DFT results

K2SnSe3 [C2/m] by r2SCAN → density 3.47 g/cm³, energy above competing phases 11 meV/atom, cohesive energy 3.13 eV/atom [experiment: K2SnSe3 (triclinic, P-1): density 3.53 g/cm³ (single crystal, calculated from X-ray cell)]